First-principles data

Y2Pt4InSn3 (space group P-4m2) was studied in r²SCAN, where its 5p-projected electron count per In site in the occupied bands equals 2.2, its In 5p-band center vs. E_F (occupied states) equals -3.64 eV, its 5s-projected electron count per Sn site in the occupied bands equals 1.3, its Sn 5s-band center vs. E_F (occupied states) equals -8.31 eV, its 5p-projected electron count per Sn site in the occupied bands equals 2.8 and its Sn 5p-band center vs. E_F (occupied states) equals -3.70 eV. Within r²SCAN, cubic La3Sb5O12 (space group I-43m, No. 217) is found to have a principal component of the electric field gradient at the lanthanum site of -20.7 ×10²¹ V/m², an asymmetry parameter η of the La EFG tensor of 0.00, a magnitude of C_Q(La) of 103 MHz and a highest zero-field quadrupole resonance frequency of the La nuclei of 22.1 MHz. Within r²SCAN, hexagonal Y2Ni12Si7 (space group P-6, No. 174) is found to have a width of the hyperbolic frequency range of 0.00 eV and an average interband ε₂ between 800 and 2500 nm of 46. Within r²SCAN, orthorhombic BaPdAl4 (space group Cmcm, No. 63) is found to have a Pd–Al nearest-neighbor distance of 2.44 Å, a smallest aluminum–aluminum separation d_min of 2.67 Å and a Ba–Al nearest-neighbor distance of 3.25 Å.